When a 5-atom Pt nanocluster on the CH3-capped Si(111) surface, one CH3 per top Si atom (most favorable adsorption geometry found, cluster unreacted with the surface) is calculated with r2SCAN+rVV10 (remark: this method missed its lab check; a larger cell may hold a lower, longer shape; rests on an intact structure that is metastable against reacting with the surface), the formation energy per atom relative to the bulk metal is 2.70 eV, the binding energy per atom relative to free atoms (positive = bound) is 3.41 eV and the energy to split into supported clusters of 3 and 2 atoms is 2.34 eV.
We ran r2SCAN+rVV10 on a 3-atom Ta cluster on the bare m-HfO2(-111) surface (most favorable adsorption geometry found, cluster unreacted with the surface) (remark: this method missed its lab check) and found that its formation energy per atom relative to the bulk metal is 2.74 eV and its binding energy per atom relative to free atoms (positive = bound) is 5.56 eV.
We ran RPBE on a 4-atom Pd cluster on bare TiN(111), ending in Ti (lowest form found, unreacted with the surface) (remark: the same calculation in r2SCAN+rVV10 missed its lab check; a larger cell may hold a lower, longer shape; the slab's magnetism may be an artefact; this method wrongly makes the bulk metal magnetic) and found that its formation energy per atom relative to the bulk metal is -1.00 eV.
We ran rev-vdW-DF2 on an adsorbed Mo cluster of 5 atoms on alpha-cristobalite SiO2 (101) having 4.9 Si-CH3 terminations per nm² (most favorable adsorption geometry found, cluster unreacted with the surface) (remark: the same calculation in r2SCAN+rVV10 missed its lab check) and found that its formation energy per atom relative to the bulk metal is 3.29 eV and its binding energy per atom relative to free atoms (positive = bound) is 3.47 eV.
We ran rev-vdW-DF2 on cluster of 2 Mo atoms on freestanding single-layer MoS2 with one S vacancy per 16 top-layer S sites (most favorable adsorption geometry found, cluster unreacted with the surface) (remark: the same calculation in r2SCAN+rVV10 missed its lab check; rests on an intact structure that is metastable against reacting with the surface; the flat form isn't level) and found that its formation energy per atom relative to the bulk metal is 2.33 eV and its binding energy per atom relative to free atoms (positive = bound) is 4.43 eV.